Compound, Space group, Theory, Remark, E_f [eV/atom], expt.
Ti₂NbAl₃, "P3̄m1, trigonal", PBEsol, -, -0.28, -
PtBiTe, "Pmn2₁, orthorhombic", MACE-MPA-0 (machine-learned potential), -, -0.37, -
Hg2SSe, I-42d, LDA, -, -0.29, -
CaAu₂In, "Fm3̄m, cubic", rSCAN, -, -0.64, -
spinel ZnGa2O4, Fd-3m, vdW-DF-C09, -, -2.01, -
BaHN, "I4mm, tetragonal", RPA@r2SCAN, doubtful: it includes the strain energy of another functional's geometry, -0.66, BaHN (Fm-3m): formation enthalpy -53.8 kcal/mol (298 K)
GeInSbSe, "P3m1, trigonal", r2SCAN+D3(BJ), -, -0.28, -
scandium orthovanadate, "Cmcm, orthorhombic", PBEsol, -, -2.94, -
Sb₄SSeTe₄, "Pm, monoclinic", r2SCAN+D3(BJ), -, -0.16, -
Y₃TiRu₄, "P4/mmm, tetragonal", LAK, -, -0.43, -
Ti₅S₂Se₆Te₂, "P3m1, trigonal", rVV10, -, -1.07, -
RbLiSe, "P4/nmm, tetragonal", rev-vdW-DF2, -, -1.25, -
BaPd₃Ga₂, "P6/mmm, hexagonal", HSE06, -, -0.89, -
V₂CuCS₂, "P3m1, trigonal", LDA, doubtful: it includes the strain energy of another functional's geometry, -0.72, -
Mg₂CdZnS₄, "P4̄2m, tetragonal", r2SCAN+D3(BJ)-ATM, -, -1.31, -
LuCuAl, "P6₃/mmc, hexagonal", r²SCAN, -, -0.42, -
Zr₂Co₃Al, "R3̄m, rhombohedral", PBEsol, -, -0.46, -
Zr₂TiPd₂In₃, "Amm2, orthorhombic", PBEsol, -, -0.50, -
CaAsS₃, "R3̄, rhombohedral", PET-OMAD-S+D3(BJ) (machine-learned potential), -, -0.94, -
Cs₅AuO₂Se, "P4/mmm, tetragonal", r2SCAN+D4, -, -1.18, -
MgO, R3m, LDA, doubtful: it includes the strain energy of another functional's geometry, -2.98, "MgO (NaCl type, Fm-3m): formation enthalpy -601.7 kJ/mol (298 K)"
ZrVBr₆, "P3̄1m, trigonal", revTPSS, doubtful: it includes the strain energy of another functional's geometry, -1.33, -
AlPSeS₂, "C2/m, monoclinic", HSE06+D3(BJ), -, -0.57, -
BaSrAgAuO4, P-1, HSE06, -, -1.42, -